[PET-OMat-S (machine-learned potential)] Cd1 Pb1 Te2 in Pmc2₁ (remark: without LO-TO splitting): top zone-centre optical mode = 139 cm⁻¹
[r²SCAN] Mg1 Pb3 S3 Se1 in R3m (remark: without LO-TO splitting): top zone-centre optical mode = 274 cm⁻¹
[GGA-PBEsol] LiCu2N2 in I4/mmm (remark: without LO-TO splitting): top zone-centre optical mode = 941 cm⁻¹
[BEEF-vdW] Te2 Zr1 in R3̄m, (0001) biaxial strain, ε = +1% (remark: without LO-TO splitting): top zone-centre optical mode = 199 cm⁻¹
[r²SCAN] C3 Si7 in Imm2 (remark: without LO-TO splitting): top zone-centre optical mode = 841 cm⁻¹
[rVV10] YTeBr in Pmmn, +2% biaxial strain in the (001) plane (remark: without LO-TO splitting): top zone-centre optical mode = 183 cm⁻¹
[GGA-PBEsol] SrCaLa4In2N2 in I4/mmm (remark: without LO-TO splitting): top zone-centre optical mode = 362 cm⁻¹
[r²SCAN] Au2 Mg1 O4 in I4₁/a (remark: without LO-TO splitting): top zone-centre optical mode = 627 cm⁻¹
[SevenNet-0 (machine-learned potential)] Ir1 Mo2 Pd5 in Amm2, [100], [001] shear strain component = +3.38% (remark: without LO-TO splitting): top zone-centre optical mode = 200 cm⁻¹
[r²SCAN] ordered Cd₀.₂Zn₀.₈Se₀.₈Te₀.₂ in Imm2, under an applied pressure of 2 GPa (remark: without LO-TO splitting): top zone-centre optical mode = 236 cm⁻¹
[r²SCAN] ordered Cs₂Se₀.₅Te₀.₅ in R3̄m (remark: without LO-TO splitting): top zone-centre optical mode = 95 cm⁻¹
[GGA-PBEsol] KCuCl2 in I-42d, -0.75% biaxial strain in the (001) plane (remark: without LO-TO splitting): top zone-centre optical mode = 275 cm⁻¹
[GGA-PBEsol] Al3As2Sb in P3m1 (remark: without LO-TO splitting): top zone-centre optical mode = 368 cm⁻¹
[GGA-PBEsol] BaMg2N2 in P-3m1, at 6 GPa (remark: without LO-TO splitting): top zone-centre optical mode = 504 cm⁻¹
[PET-MAD-S 1.6 (machine-learned potential)] Ag2 Ba1 In1 Mg1 in I4̄m2 (remark: without LO-TO splitting): top zone-centre optical mode = 184 cm⁻¹
[GGA-PBEsol] Ca1 La1 O6 Sr1 Ta1 in Cm (remark: without LO-TO splitting): top zone-centre optical mode = 764 cm⁻¹
[HSE] Al1 Nb1 Ti1 W1 in P4mm, under an applied pressure of 5 GPa (remark: without LO-TO splitting): top zone-centre optical mode = 329 cm⁻¹
[GGA-PBEsol] La1 Si1 Zn1 in P6̄m2, (0001) biaxial strain, ε = +2% (remark: without LO-TO splitting): top zone-centre optical mode = 298 cm⁻¹
[GGA-PBEsol] C3 N6 Y2 in C2/m, (001) plane strained biaxially by -4.5%, remaining dimensions unchanged (remark: without LO-TO splitting): top zone-centre optical mode = 2139 cm⁻¹
[GGA-PBEsol] Nb1 O4 Tl3 in Imm2 (remark: without LO-TO splitting): top zone-centre optical mode = 814 cm⁻¹
[r²SCAN] Au1 K1 O1 in I4/mmm (remark: without LO-TO splitting): top zone-centre optical mode = 555 cm⁻¹
[PET-OMat-S (machine-learned potential)] Bi1 Li1 Sr1 in P6̄m2 (remark: without LO-TO splitting): top zone-centre optical mode = 349 cm⁻¹
[r²SCAN] ordered SnSe₀.₈Te₀.₂ in R3̄m, at the lattice parameters of Pb₅Se₄Te (remark: without LO-TO splitting): top zone-centre optical mode = 137 cm⁻¹
[PET-OMat-S (machine-learned potential)] Pt1 Rh1 V1 W1 in Pmmm (remark: without LO-TO splitting): top zone-centre optical mode = 227 cm⁻¹
[HSE] ordered IrPTe₀.₂₅Se₀.₇₅ in R3, at the lattice parameters of Ir₄As₄TeSe₃ (remark: without LO-TO splitting): top zone-centre optical mode = 402 cm⁻¹
[HSE] As1 Bi1 K2 Li4 in Pmm2 (remark: without LO-TO splitting): top zone-centre optical mode = 430 cm⁻¹
[r²SCAN] Sn1 Te1 Tl2 in I4̄2d, at the lattice parameters of In₂SnTe (remark: without LO-TO splitting): top zone-centre optical mode = 176 cm⁻¹
[MACE-MPA-0 (machine-learned potential)] YCo2Ge2 in I4/mmm, -3% biaxial strain in the (001) plane (remark: without LO-TO splitting): top zone-centre optical mode = 277 cm⁻¹
[HISS] Ag2In in Fd-3m (remark: without LO-TO splitting): top zone-centre optical mode = 232 cm⁻¹
[HSE] Ni1 V1 in P4/mmm (remark: without LO-TO splitting): top zone-centre optical mode = 292 cm⁻¹
[r²SCAN] Mg1 Pb3 Se2 Te2 in R3m, (101̄0) biaxial strain, ε = -1% (remark: without LO-TO splitting): top zone-centre optical mode = 215 cm⁻¹
[r²SCAN] Ag2 Pt5 in I4/mmm, at the lattice parameters of Ag₂Ru₅ (remark: without LO-TO splitting): top zone-centre optical mode = 222 cm⁻¹